crystal & space group & case & functional & remark & result \\
\hline
CaMn2P2 & P-3m1 & +1.5% uniaxial strain along [0001] & HSE06 & doubtful & strain energy E_s 1.352 meV per atom; σ (uniaxial, tension positive) 1.396 GPa \\
CsKAg2O4 & C2 & -1% biaxial strain in the (001) plane & SCAN+rVV10 & - & strain energy E_s 0.900 meV per atom; mean in-plane stress σ_∥ (positive = tensile) -0.505 GPa \\
AlCu2Ti & Fm-3m & -1.6% biaxial strain in the (001) plane & PET-OMat-S (machine-learned potential) & - & strain energy E_s 2.442 meV per atom; mean in-plane stress σ_∥ (positive = tensile) -1.751 GPa \\
Ba2ZrTiO6 & Fm-3m & +1.5% uniaxial strain along [111] & r²SCAN & - & strain energy E_s 2.518 meV per atom; σ (uniaxial, tension positive) 3.899 GPa \\
Mg2PbS2Se2Sn & Cm & +2% uniaxial strain along [001], other dimensions held & PET-OMAD-S (machine-learned potential) & - & strain energy E_s 2.348 meV per atom; σ (uniaxial, tension positive) 1.662 GPa \\
BeS2Se2Zn3 & Cmm2 & -1% biaxial strain in the (001) plane & PBEsol & - & strain energy E_s 1.236 meV per atom; mean in-plane stress σ_∥ (positive = tensile) -1.036 GPa \\
LuSe4Ta & P2/c & -1% uniaxial strain along [010] & PBEsol & - & strain energy E_s 0.530 meV per atom; σ (uniaxial, tension positive) -0.724 GPa \\
beta-gallium oxide & - & +1% uniaxial strain along [010] & r²SCAN & - & strain energy E_s 0.902 meV per atom; σ (uniaxial, tension positive) 2.739 GPa \\